crystal & case & method & remark & result \\
\hline
(2×2)-O_hcp/Ru(0001) at θ_O = 0.25 & N atom (bonded to 2 H and C, and to Ru of the surface; donating 2 H bonds to O) of intact adsorbed tBuNH2, coverage = 0.99/nm2 & PBEsol ΔSCF on r²SCAN+rVV10 geometries & not checked against measurements & core-level N 1s binding-energy shift (relative to N bonded to 2 H and C in gaseous tBuNH2, after adding the adsorbate-free surface's work function) -0.03 eV \\
amorphous 4:2:3 indium-gallium-zinc oxide & O atom (bonded to 2 In and 1 Ga; 3.84 Å from the defect) at interstitial H (charge -1; as a hydroxyl; nearest metals Zn at 2.7 Å, Ga at 2.7 Å, Zn at 2.7 Å, In at 2.8 Å and In at 3.0 Å) & LAK on r²SCAN geometries & such values missed their lab check; a learned potential made the glass; metals trap two of the electrons, and in HSE06 such forms are almost never as stable as charge +1; includes a lasting rearrangement of the glass & C_Q (e²qQ/h) of ¹⁷O 3.22 MHz \\
Si–N bond cleavage by HF together with H3O⁺ in the silicon nitride cluster model Si(NHSiH3)F2-NHSiH3 in aqueous solution & 1 M pre-complexed etchant, +3 explicit H2O, associative route & ωB97M-V/SMD//B3LYP-D4 & this method missed its lab check; a structure keeps a stray imaginary mode & Gibbs energy of activation for TS1 measured from the separated reactants (Si-F formation and H transfer, 25 °C) 40.6 kJ/mol \\
lanthanum-doped Hf0.75Zr0.25O2 in the polar Pca2_1 phase, La on 12.5% of cation sites with compensating V_O on 3.12% of O sites & fully relaxed Hf21Zr7La4O62 supercell, one special quasi-random structure & DFT (PBEsol) & - & direction-averaged clamped-strain static permittivity 26.7; static dielectric constant along the long a axis at fixed strain 23.5; b-axis static k value at fixed strain 26.3; low-frequency dielectric constant along [001], the polar axis, at constant strain 30.3 \\